Compound & Space group & Case & Method & Remark & Result \\
\hline
KMgPO4·H2O & Pmn2_1, orthorhombic & negative charge carriers (e⁻) & r²SCAN+SOC & - & thermoelectric power at 900 K and a carrier density of 1e+18 cm⁻³ -542 uV/K; thermoelectric power at 900 K and a carrier density of 1e+19 cm⁻³ -345 uV/K; thermoelectric power at 900 K and a carrier density of 1e+20 cm⁻³ -161 uV/K \\
C6H4N10S2Zn & C2/c, monoclinic & holes & r²SCAN+SOC & The undoped crystal's own electrons and holes change the coefficient by 10 μV/K or more up to 10¹⁸ per cm³ at 900 K, and the second set's often at heavier doping and lower temperature too. Those values hang on the gap, and on giving electrons and holes the same relaxation time. r2SCAN usually makes a gap too narrow. HSE06 gives these bands a gap of 2.39 eV; The holes are so heavy that they may hop rather than move in bands, which the calculation assumes & thermoelectric power at 900 K and a carrier density of 1e+18 cm⁻³ 775 uV/K; thermoelectric power at 900 K and a carrier density of 1e+19 cm⁻³ 612 uV/K; thermoelectric power at 900 K and a carrier density of 1e+20 cm⁻³ 414 uV/K; thermoelectric power at 900 K and a carrier density of 1e+21 cm⁻³ 214 uV/K \\
ordered AgGa0.5Al0.5S2 & I-4, tetragonal & holes & HSE06+SOC & - & thermoelectric power at 900 K and a carrier density of 1e+18 cm⁻³ 805 uV/K; thermoelectric power at 900 K and a carrier density of 1e+19 cm⁻³ 606 uV/K; thermoelectric power at 900 K and a carrier density of 1e+20 cm⁻³ 408 uV/K; thermoelectric power at 900 K and a carrier density of 1e+21 cm⁻³ 211 uV/K \\
AuLa2As2O & C2/m, monoclinic & holes & HSE06+SOC & - & thermoelectric power at 900 K and a carrier density of 1e+18 cm⁻³ -3 uV/K; thermoelectric power at 900 K and a carrier density of 1e+19 cm⁻³ 75 uV/K; thermoelectric power at 900 K and a carrier density of 1e+20 cm⁻³ 162 uV/K \\
InSiS3 & P-31m, trigonal & holes & HSE06+SOC & - & thermoelectric power at 900 K and a carrier density of 1e+18 cm⁻³ 737 uV/K; thermoelectric power at 900 K and a carrier density of 1e+19 cm⁻³ 539 uV/K; thermoelectric power at 900 K and a carrier density of 1e+20 cm⁻³ 341 uV/K; thermoelectric power at 900 K and a carrier density of 1e+21 cm⁻³ 146 uV/K \\
BaCaMgAsP & Cmc21 & holes & HSE06+SOC & - & thermoelectric power at 900 K and a carrier density of 1e+18 cm⁻³ 606 uV/K; thermoelectric power at 900 K and a carrier density of 1e+19 cm⁻³ 410 uV/K; thermoelectric power at 900 K and a carrier density of 1e+20 cm⁻³ 223 uV/K; thermoelectric power at 900 K and a carrier density of 1e+21 cm⁻³ 85 uV/K \\
Bi10O12(SeO4)3 & C2 & holes & r²SCAN+SOC & The holes are so heavy that they may hop rather than move in bands, which the calculation assumes & thermoelectric power at 900 K and a carrier density of 1e+18 cm⁻³ 797 uV/K; thermoelectric power at 900 K and a carrier density of 1e+19 cm⁻³ 598 uV/K; thermoelectric power at 900 K and a carrier density of 1e+20 cm⁻³ 400 uV/K; thermoelectric power at 900 K and a carrier density of 1e+21 cm⁻³ 201 uV/K \\
Pt3Ta2S8 & Pbam, orthorhombic & negative charge carriers (e⁻) & HSE06+SOC & - & thermoelectric power at 900 K and a carrier density of 1e+18 cm⁻³ -641 uV/K; thermoelectric power at 900 K and a carrier density of 1e+19 cm⁻³ -458 uV/K; thermoelectric power at 900 K and a carrier density of 1e+20 cm⁻³ -260 uV/K; thermoelectric power at 900 K and a carrier density of 1e+21 cm⁻³ -69 uV/K \\
Ta3YO9 & P2_1/m, monoclinic & negative charge carriers (e⁻) & HSE06+SOC & - & thermoelectric power at 900 K and a carrier density of 1e+18 cm⁻³ -729 uV/K; thermoelectric power at 900 K and a carrier density of 1e+19 cm⁻³ -531 uV/K; thermoelectric power at 900 K and a carrier density of 1e+20 cm⁻³ -335 uV/K; thermoelectric power at 900 K and a carrier density of 1e+21 cm⁻³ -151 uV/K \\
VBiSrO5 & P-1, triclinic & holes & r²SCAN+SOC & - & thermoelectric power at 900 K and a carrier density of 1e+18 cm⁻³ 752 uV/K; thermoelectric power at 900 K and a carrier density of 1e+19 cm⁻³ 554 uV/K; thermoelectric power at 900 K and a carrier density of 1e+20 cm⁻³ 355 uV/K; thermoelectric power at 900 K and a carrier density of 1e+21 cm⁻³ 156 uV/K \\
half-Heusler TiPdSn & F-43m & electrons & r²SCAN+SOC & The undoped crystal's own electrons and holes change the coefficient by 10 μV/K or more up to 10¹⁹ per cm³ at 600 K and up to 10²⁰ at 900 K, and the second set's often at heavier doping and lower temperature too. Those values hang on the gap, and on giving electrons and holes the same relaxation time. HSE06 gives these bands a gap of 0.71 eV & thermoelectric power at 900 K and a carrier density of 1e+18 cm⁻³ -29 uV/K; thermoelectric power at 900 K and a carrier density of 1e+19 cm⁻³ -116 uV/K; thermoelectric power at 900 K and a carrier density of 1e+20 cm⁻³ -324 uV/K; thermoelectric power at 900 K and a carrier density of 1e+21 cm⁻³ -180 uV/K \\
LiPN2 & I-42d & electrons & r²SCAN+SOC & - & thermoelectric power at 900 K and a carrier density of 1e+18 cm⁻³ -533 uV/K; thermoelectric power at 900 K and a carrier density of 1e+19 cm⁻³ -336 uV/K; thermoelectric power at 900 K and a carrier density of 1e+20 cm⁻³ -154 uV/K \\
Ag2ZnSnTeS3 & Cm & electrons & r²SCAN+SOC & The undoped crystal's own electrons and holes change the coefficient by 10 μV/K or more up to 10¹⁸ per cm³ at 600 K and up to 10¹⁹ at 900 K, and the second set's often at heavier doping and lower temperature too. Those values hang on the gap, and on giving electrons and holes the same relaxation time. r2SCAN usually makes a gap too narrow. HSE06 gives these bands a gap of 0.89 eV & thermoelectric power at 900 K and a carrier density of 1e+18 cm⁻³ -121 uV/K; thermoelectric power at 900 K and a carrier density of 1e+19 cm⁻³ -166 uV/K; thermoelectric power at 900 K and a carrier density of 1e+20 cm⁻³ -117 uV/K \\
Pd3P2S8 & P-3m1 & electrons & HSE06+SOC & - & thermoelectric power at 900 K and a carrier density of 1e+18 cm⁻³ -754 uV/K; thermoelectric power at 900 K and a carrier density of 1e+19 cm⁻³ -555 uV/K; thermoelectric power at 900 K and a carrier density of 1e+20 cm⁻³ -358 uV/K; thermoelectric power at 900 K and a carrier density of 1e+21 cm⁻³ -173 uV/K \\
baylissite (K2Mg(CO3)2·4H2O) & - & holes & r²SCAN+SOC & The holes are so heavy that they may hop rather than move in bands, which the calculation assumes & thermoelectric power at 900 K and a carrier density of 1e+18 cm⁻³ 856 uV/K; thermoelectric power at 900 K and a carrier density of 1e+19 cm⁻³ 658 uV/K; thermoelectric power at 900 K and a carrier density of 1e+20 cm⁻³ 459 uV/K; thermoelectric power at 900 K and a carrier density of 1e+21 cm⁻³ 257 uV/K \\
chalcopyrite ZnSiSb2 & - & holes & HSE06+SOC & - & thermoelectric power at 900 K and a carrier density of 1e+18 cm⁻³ 538 uV/K; thermoelectric power at 900 K and a carrier density of 1e+19 cm⁻³ 363 uV/K; thermoelectric power at 900 K and a carrier density of 1e+20 cm⁻³ 187 uV/K; thermoelectric power at 900 K and a carrier density of 1e+21 cm⁻³ 79 uV/K \\
Ga5O8H & P6_3mc, hexagonal & holes & r²SCAN+SOC & - & thermoelectric power at 900 K and a carrier density of 1e+18 cm⁻³ 849 uV/K; thermoelectric power at 900 K and a carrier density of 1e+19 cm⁻³ 651 uV/K; thermoelectric power at 900 K and a carrier density of 1e+20 cm⁻³ 453 uV/K; thermoelectric power at 900 K and a carrier density of 1e+21 cm⁻³ 256 uV/K \\
zircon-type TbAsO4 & - & holes & HSE & - & thermoelectric power at 900 K and a carrier density of 1e+18 cm⁻³ 874 uV/K; thermoelectric power at 900 K and a carrier density of 1e+19 cm⁻³ 676 uV/K; thermoelectric power at 900 K and a carrier density of 1e+20 cm⁻³ 478 uV/K; thermoelectric power at 900 K and a carrier density of 1e+21 cm⁻³ 280 uV/K \\
zinc-blende MgTe & - & negative charge carriers (e⁻) & r²SCAN+SOC & - & thermoelectric power at 900 K and a carrier density of 1e+18 cm⁻³ -617 uV/K; thermoelectric power at 900 K and a carrier density of 1e+19 cm⁻³ -420 uV/K; thermoelectric power at 900 K and a carrier density of 1e+20 cm⁻³ -232 uV/K; thermoelectric power at 900 K and a carrier density of 1e+21 cm⁻³ -90 uV/K \\
Ruddlesden–Popper TiLaNaO4 & - & holes & HSE06+SOC & The holes are so heavy that they may hop rather than move in bands, which the calculation assumes & thermoelectric power at 900 K and a carrier density of 1e+18 cm⁻³ 892 uV/K; thermoelectric power at 900 K and a carrier density of 1e+19 cm⁻³ 694 uV/K; thermoelectric power at 900 K and a carrier density of 1e+20 cm⁻³ 495 uV/K; thermoelectric power at 900 K and a carrier density of 1e+21 cm⁻³ 296 uV/K \\
Al2O3 & C2/m, monoclinic & holes & HSE06+SOC & - & thermoelectric power at 900 K and a carrier density of 1e+18 cm⁻³ 768 uV/K; thermoelectric power at 900 K and a carrier density of 1e+19 cm⁻³ 570 uV/K; thermoelectric power at 900 K and a carrier density of 1e+20 cm⁻³ 372 uV/K; thermoelectric power at 900 K and a carrier density of 1e+21 cm⁻³ 179 uV/K \\
Sr2SeO4F2 & C2/c, monoclinic & negative charge carriers (e⁻) & HSE06+SOC & - & thermoelectric power at 900 K and a carrier density of 1e+18 cm⁻³ -570 uV/K; thermoelectric power at 900 K and a carrier density of 1e+19 cm⁻³ -373 uV/K; thermoelectric power at 900 K and a carrier density of 1e+20 cm⁻³ -187 uV/K; thermoelectric power at 900 K and a carrier density of 1e+21 cm⁻³ -50 uV/K \\
AlBiF6 & R-3, rhombohedral & holes & HSE06+SOC & The holes are so heavy that they may hop rather than move in bands, which the calculation assumes & thermoelectric power at 900 K and a carrier density of 1e+18 cm⁻³ 834 uV/K; thermoelectric power at 900 K and a carrier density of 1e+19 cm⁻³ 635 uV/K; thermoelectric power at 900 K and a carrier density of 1e+20 cm⁻³ 437 uV/K; thermoelectric power at 900 K and a carrier density of 1e+21 cm⁻³ 237 uV/K \\
Ca4ZnO5 & I4 & electrons & r²SCAN+SOC & - & thermoelectric power at 900 K and a carrier density of 1e+18 cm⁻³ -533 uV/K; thermoelectric power at 900 K and a carrier density of 1e+19 cm⁻³ -337 uV/K; thermoelectric power at 900 K and a carrier density of 1e+20 cm⁻³ -156 uV/K \\